First-principles data

[HSE06@PBE] WSeTe, 2D slab (remark: doubtful): electron affinity = 3.51 eV
[PBE+D3(BJ)] Al₂SeS, 2D slab, bilayer, parallel stacking, Se over S (remark: doubtful): electron affinity = 4.18 eV
[DFT (LDA)] WTe₂, 2D slab: electron affinity = 3.84 eV
[HSE03] MnBi₂Te₄, 2D slab, bilayer, 180° twist, Te on top of Te: electron affinity = 3.91 eV
[DFT (LDA)] GeScSbSe₄, 2D slab, bilayer, parallel stacking, Se over Sc (remark: doubtful): electron affinity = 5.11 eV
[PBE+D3(BJ)] SnSSe, 2D slab (remark: doubtful): electron affinity = 5.03 eV
[rVV10] InS, 2D slab: electron affinity = 4.95 eV
[PBE+D3] GaS, 2D slab: electron affinity = 3.69 eV